DFT results

When the (100) facet of pyrite-type PdSe₂ is calculated with r²SCAN, the energy of hydrogen adsorption with the regularized-restored SCAN (r²SCAN) functional is 0.41 eV, the energy of sulfur adsorption with the regularized-restored SCAN (r²SCAN) functional is 0.93 eV and the E_ads(H) − E_ads(S) (r2SCAN) is -0.53 eV.

When the (01-12) surface of Sc2In4O9 (P-3c1) (slab: large) is calculated with r²SCAN, the energy of hydrogen adsorption with the regularized-restored SCAN (r²SCAN) functional is 0.034 eV.

When the (001) facet of Ti₄O₅ (I4/m) is calculated with r²SCAN, the energy of hydrogen adsorption with the regularized-restored SCAN (r²SCAN) functional is -0.35 eV.

When the (001) surface of Sc2OsSn (P4/mmm) is calculated with r²SCAN, the energy of hydrogen adsorption with the regularized-restored SCAN (r²SCAN) functional is -0.497 eV, the CO adsorption energy (r2SCAN) is -2.68 eV and the E_ads(H) − E_ads(CO) (r²SCAN) is 2.18 eV.